Computed values

According to PBE0-1/3, YIn$_{3}$Sb$_{2}$Te$_{6}$ (Cm) has a calculated energy gap of 1.77 eV.